CoSi₂(111) (bare, Si-Co-Si termination), F atom (bonded to Si of the surface; one of 2 alike) of reacted XeF2 (split into Xe (with no bond to the surface) and 2 × F (on Si)), adsorbate coverage of 0.91 per nm² by r2SCAN ΔSCF on r2SCAN+rVV10 geometries (remark: its lab check passed, but had no case like this; other products may be lower) → core-level F 1s binding energy (from the Fermi level, calibrated to one measured line) 684.61 eV